Simulation summary

O_i defect in amorphous In-Ga-Zn oxide, cation ratio In:Ga:Zn = 1:3:2, charge -2, as an oxide ion, with O bonded to Zn at 1.89 Å, Zn at 1.92 Å, In at 2.14 Å by DFT (r2SCAN) (remark: a learned potential made the glass) -> highest harmonic vibrational frequency of the defect atoms (host fixed) 640 cm^-1, QTAIM charge of that O atom -1.28 e
AlNiLu [P-62m], at the r2SCAN equilibrium geometry by r²SCAN + SOC + Boltzmann transport with a constant mean free path (remark: the same calculation in r2SCAN missed its lab check; so anisotropic that a polycrystal's value can lie far from the mean) -> single-band carrier concentration at 295 K from the absolute value of the mean R_H 7.51 ×10²² cm⁻³, Hall mobility at 295 K normalized to a 1 nm mean free path 0.683 cm2/V·s
Ru(0001) (clean surface), HfCl4 adsorbed on a full inhibitor layer of methanesulfonic acid (bound by MeSO3H → CH3SO3* + ½ H2; 5.7 per nm²), in-plane cell area 1.57 nm² by transition-state theory on r²SCAN+rVV10 (remark: not checked against measurements; with estimated vibrations) -> Arrhenius activation energy E_a,des for desorption of the intact molecule, T = 250 °C 1.48 eV, log₁₀ of the Arrhenius prefactor for desorption of the intact molecule, in s⁻¹, at 250 °C 17.0, base-10 logarithm of the rate constant for desorption of the intact molecule in s⁻¹ at 150 °C -0.6, base-10 logarithm of the rate constant for desorption of the intact molecule in s⁻¹ at 250 °C 2.8, base-10 logarithm of the rate constant for desorption of the intact molecule in s⁻¹ at 350 °C 5.0
amorphous 1:4:1 indium-gallium-zinc oxide, Ga atom (neighbours O at 1.83, 1.88 and 1.95 Å; H at 1.57 and 1.98 Å; nearest metal Zn at 3.02 Å; 1.57 Å from the defect) at an O vacancy holding two H (charge 0; as two H on metals; the missing O was bonded to 3 Ga; nearest metals Ga at 1.8 Å, Ga at 2.0 Å, Ga at 2.4 Å, Ga at 2.8 Å and Zn at 3.2 Å) by HSE06 ΔSCF on r²SCAN geometries (remark: not checked against measurements; a learned potential made the glass) -> Ga 2p core-level binding energy shift relative to the Ga average in the defect-free film -0.12 eV
gaseous RhCp(py), name: (cyclopentadienyl)(pyridine)rhodium by PBE0-D3(BJ)//ωB97X-D3(BJ) (remark: not checked against measurements) -> ionization energy without geometry relaxation 7.15 eV, adiabatic ionization energy (rearranged cation) 6.25 eV, adiabatic electron affinity (anion optimises to a rearranged structure) 0.54 eV
the reaction SiCl2N(CH3)2* → N(CH3)2* + SiCl2* on Ni/Si-terminated NiSi(111) by harmonic transition-state theory on RPBE//rev-vdW-DF2 -> log10 k_fwd (s⁻¹) at 200 °C 6.5, log10 k_fwd (s⁻¹) at 300 °C 7.8, log10 k_fwd (s⁻¹) at 400 °C 8.7, log10 of the reverse rate constant in s⁻¹ at 300 °C, per site at unit coverages 3.5
the reaction Si(CH3)2(OCH(CH2N(CH3)2)(CH3))* → dmap* + Si(CH3)2* on Cu(111), dmap: 1-dimethylamino-2-propoxide by r²SCAN+rVV10//rev-vdW-DF2 (remark: the same calculation in rev-vdW-DF2 missed its lab check) -> activation energy from the adsorbed reactant 1.13 eV
the gas-phase dissociation MoHF → MoH + F by r²SCAN-D4//ωB97X-D3(BJ) (remark: not checked against measurements) -> bond dissociation energy (BDE) at 0 K 5.05 eV
gas-phase abstraction from SiH(CH3)3 by atomic hydrogen to form Si(CH3)3 and H2 by ωB97X-D3(BJ) -> H–H bond distance (new bond, second product) 0.76 Å, Mayer bond order of the new H-H bond in the second product 1.00
zinc-blende GeSi, tungsten interstitial (W_i), ordered host, defect in charge state 0 by HSE06 (partly with r²SCAN force constants) + T-matrix and Boltzmann transport (remark: the same calculation in r2SCAN missed its lab check; from a small supercell, whose images affect the defect strongly; the real, disordered material conducts heat much less well) -> critical defect density n_c for a 10% loss of lattice thermal conductivity (LTC) at 300 K 1.6e+18 per cm³, critical defect density n_c for a 50% loss of lattice thermal conductivity (LTC) at 300 K 2.2e+19 per cm³
reaction Mo((CH3)3CN)2(N(CH3)2)2* → Mo(CH3C(CH2)(CH3)N)((CH3)3CN)(N(CH3)2)2* + H* on Mo(110) precovered with 1.7 N(CH3)2 per nm², slab cell with a surface area of 1.75 nm² by harmonic transition-state theory on r²SCAN+rVV10//rev-vdW-DF2 (remark: the same calculation in rev-vdW-DF2 missed its lab check on clean surfaces' barriers; may be too fast, as any rise to the separated fragments isn't counted) -> log10 k_fwd (s⁻¹) at 200 °C 8.5, log10 k_fwd (s⁻¹) at 300 °C 9.2, log10 k_fwd (s⁻¹) at 400 °C 9.8, log10 of the unblocked reaction probability per gas-surface encounter at 300 °C (no blocking by the layer) 0.0
IGZO [R3m], oxygen vacancies, orientationally averaged, ordered configuration, Ga1Zn3-coordinated O site, defect charge +2, 1×10²⁰ defects per cm³, scattering by free carriers not included by HSE06 (partly with r²SCAN force constants) + T-matrix and Boltzmann transport (remark: the same calculation in r2SCAN missed its lab check on dopants that give free carriers; the defect's scattering is probably a little low; the real, disordered material conducts heat much less well; a lower structure may have been missed; this charge state may not be the stable one) -> κ_lat(200 K) 28.7 W m⁻¹ K⁻¹, κ_lat(400 K) 13.9 W m⁻¹ K⁻¹, κ_lat(600 K) 9.31 W m⁻¹ K⁻¹
the gas-phase reaction AlBr3 → AlBr2 + Br by CCSD(T)//PBE0-D3(BJ) (remark: not checked against measurements) -> reaction enthalpy at 298 K 408.6 kJ/mol
gallium monophosphide [F-43m], Ge_Ga at the (111) intrinsic stacking fault, +1 charge state, referenced to the corresponding bulk site on the energetically favored side of the polar fault by HSE06 on r²SCAN geometries (VASP) (remark: not checked against measurements; uncertain by about 0.005 eV from the potential step across the fault) -> E_seg (hexagonal stacking, 0.4 Å from the fault midplane toward the cation face) 0.002 eV, segregation energy E_seg (negative if favourable) in locally hexagonal stacking, 2.8 Å from the fault centre on the anion-face side 0.011 eV, E_seg (cubic stacking, 3.6 Å from the fault midplane toward the cation face) -0.005 eV
amorphous Ga2O3, Ga atom (bonded to 4 O at 1.85 to 1.88 Å) (the lower in coupling of 2 such), defect-free, quenched sample 4 by LAK on r²SCAN geometries (remark: such values missed their lab check; a learned potential made the glass) -> ⁷¹Ga C_Q 20.3 MHz
gaseous Mo(CO)2(N2)⁻, anion of: dicarbonyl(dinitrogen)molybdenum by ωB97M-V//ωB97X-D3(BJ) -> spin multiplicity of the lowest electronic state 2